At the r2SCAN+rVV10 level, a free-standing (110) film of 8 cation layers cut from monoclinic (P21/c) ZrO2 (in-plane lattice relaxed, with areas as cut, bare) (remark: this method missed its lab check) shows an expansion (+) or contraction (−) of the 1–2 cation layer spacing relative to bulk (numbering starts at the outermost layer, both faces averaged) of -17.9 %, an expansion (+) or contraction (−) of the 2–3 cation layer spacing relative to bulk (numbering starts at the outermost layer, both faces averaged) of 7.6 %, an expansion (+) or contraction (−) of the 3–4 cation layer spacing relative to bulk (numbering starts at the outermost layer, both faces averaged) of -5.5 % and an expansion (+) or contraction (−) of the 4–5 cation layer spacing relative to bulk (numbering starts at the outermost layer, both faces averaged) of 3.1 %.

According to r2SCAN+rVV10, a free-standing (001) slab of nonpolar orthorhombic (Pbcn) HfO₂ with 6 cation layers (Miller indices referred to a 4.9 × 5.7 × 5.2 Å cell, clean surface) (remark: this method missed its lab check) has an expansion (+) or contraction (−) of the 1–2 cation layer spacing relative to bulk (numbering starts at the outermost layer, both faces averaged) of -1.6 %, an expansion (+) or contraction (−) of the 2–3 cation layer spacing relative to bulk (numbering starts at the outermost layer, both faces averaged) of 1.0 % and an expansion (+) or contraction (−) of the 3–4 cation layer spacing relative to bulk (numbering starts at the outermost layer, both faces averaged) of -0.8 %.

At the r2SCAN+rVV10 level, a β-Ga₂O₃(100) slab in vacuum (6 cation layers, bulk space group C2/m) (indexed on a 12.2 × 3.0 × 5.8 Å cell, 2×1 cell, with 1 × (3 O replaced by 2 N) on each face per 35 Å² cell) (remark: not checked against measurements) shows an expansion (+) or contraction (−) of the 1–2 cation layer spacing relative to bulk (numbering starts at the outermost layer, both faces averaged) of -1.2 %, an expansion (+) or contraction (−) of the 2–3 cation layer spacing relative to bulk (numbering starts at the outermost layer, both faces averaged) of -0.1 % and an expansion (+) or contraction (−) of the 3–4 cation layer spacing relative to bulk (numbering starts at the outermost layer, both faces averaged) of -0.1 %.

At the r2SCAN+rVV10 level, a free-standing (100) film of 6 cation layers cut from polar orthorhombic (Pca21) Hf0.5Zr0.5O2 (polar axis c, Hf and Zr in alternate planes, with 2 × (O replaced by NH) on each face per 26 Å² cell) (remark: not checked against measurements) shows a bulk-referenced out-of-plane strain between cation planes 1 and 2 (labeled from the face with positive bound polarization charge) of -3.1 %, a bulk-referenced out-of-plane strain between cation planes 2 and 3 (labeled from the face with positive bound polarization charge) of 0.4 %, a bulk-referenced out-of-plane strain between cation planes 3 and 4 (labeled from the face with positive bound polarization charge) of 0.4 %, a bulk-referenced out-of-plane strain between cation planes 4 and 5 (labeled from the face with positive bound polarization charge) of 0.3 % and a bulk-referenced out-of-plane strain between cation planes 5 and 6 (labeled from the face with positive bound polarization charge) of -3.0 %.

According to r2SCAN+rVV10, free-standing TiO₂ in the rutile structure (P42/mnm, (100) slab, thickness = 6 cation layers) (2×2 lateral supercell (A = 54 Å²), top and bottom surfaces each carrying 3 H₂O) (remark: not checked against measurements) has an expansion (+) or contraction (−) of the 1–2 cation layer spacing relative to bulk (numbering starts at the outermost layer, both faces averaged) of -1.4 %, an expansion (+) or contraction (−) of the 2–3 cation layer spacing relative to bulk (numbering starts at the outermost layer, both faces averaged) of 1.7 % and an expansion (+) or contraction (−) of the 3–4 cation layer spacing relative to bulk (numbering starts at the outermost layer, both faces averaged) of -0.8 %.

According to r2SCAN+rVV10, a free-standing (0001) film of 8 cation layers cut from α (corundum, R-3c) Al2O3 (indexed on a 4.8 × 4.8 × 13.0 Å cell, with 1 HCl taken up on each face per 20 Å² cell) (remark: not checked against measurements) has an expansion (+) or contraction (−) of the 1–2 cation layer spacing relative to bulk (numbering starts at the outermost layer, both faces averaged) of -7.6 %, an expansion (+) or contraction (−) of the 2–3 cation layer spacing relative to bulk (numbering starts at the outermost layer, both faces averaged) of 2.4 %, an expansion (+) or contraction (−) of the 3–4 cation layer spacing relative to bulk (numbering starts at the outermost layer, both faces averaged) of -0.1 % and an expansion (+) or contraction (−) of the 4–5 cation layer spacing relative to bulk (numbering starts at the outermost layer, both faces averaged) of -0.1 %.

According to r2SCAN+rVV10, a freestanding ZnO thin film with (101̄0) orientation and 6 cation layers derived from the wurtzite structure (P63mc) (2×1 cell, with 1 × (O replaced by 2 F) on each face per 34 Å² cell) (remark: not checked against measurements) has an expansion (+) or contraction (−) of the 1–2 cation layer spacing relative to bulk (numbering starts at the outermost layer, both faces averaged) of 0.4 %, an expansion (+) or contraction (−) of the 2–3 cation layer spacing relative to bulk (numbering starts at the outermost layer, both faces averaged) of -0.1 % and an expansion (+) or contraction (−) of the 3–4 cation layer spacing relative to bulk (numbering starts at the outermost layer, both faces averaged) of 0.0 %.

According to r2SCAN+rVV10, free-standing GeO₂ in the rutile structure (P42/mnm, (101) slab, thickness = 6 cation layers) (uncapped, biaxial strain: +2%) (remark: this method missed its lab check) has an expansion (+) or contraction (−) of the 1–2 cation layer spacing relative to bulk (numbering starts at the outermost layer, both faces averaged) of -0.5 %, an expansion (+) or contraction (−) of the 2–3 cation layer spacing relative to bulk (numbering starts at the outermost layer, both faces averaged) of 0.1 % and an expansion (+) or contraction (−) of the 3–4 cation layer spacing relative to bulk (numbering starts at the outermost layer, both faces averaged) of 0.5 %.

According to r2SCAN+rVV10, a freestanding AlN thin film with (101̄0) orientation and 8 cation layers derived from the wurtzite structure (P63mc) (before adsorption) (remark: this method missed its lab check) has an expansion (+) or contraction (−) of the 1–2 cation layer spacing relative to bulk (numbering starts at the outermost layer, both faces averaged) of -2.7 %, an expansion (+) or contraction (−) of the 2–3 cation layer spacing relative to bulk (numbering starts at the outermost layer, both faces averaged) of -0.4 %, an expansion (+) or contraction (−) of the 3–4 cation layer spacing relative to bulk (numbering starts at the outermost layer, both faces averaged) of -0.1 % and an expansion (+) or contraction (−) of the 4–5 cation layer spacing relative to bulk (numbering starts at the outermost layer, both faces averaged) of 0.0 %.